| crystal | space group | case | theory | result |
|---|---|---|---|---|
| Ru8PdZn7Sb8 (111) surface | Fm-3m | - | r²SCAN+rVV10 | surface energy 1.6 J/m² |
| Zr5Ge4 | P41212 | - | r2SCAN | shear modulus 78 GPa; Young's modulus 196 GPa |
| AgAlTe2 | I-42d | - | r2SCAN | electronic permittivity by r2SCAN 7.61 |
| WReO6 | Fm-3m | - | r2SCAN | theoretical band gap 0.0 eV |
| Cs2ThCl4F2 | C2/m | neutral Th-site vacancy | r²SCAN+rVV10 | change of the net moment by a vacancy 0.00 μB |
| chalcopyrite CuGaTe2 | - | - | r²SCAN+rVV10 | net moment 0.0 μB per atom |
| Sc23TaSe24S24 | P1 | - | r2SCAN | energy of formation -1.7 eV per atom |
| YbIrGaGe | Pnma | - | r2SCAN | density 11.64 g/cm³; energy above competing phases 32 meV/atom; cohesive energy 4.70 eV/atom; states at Fermi level 1.12 per eV per atom |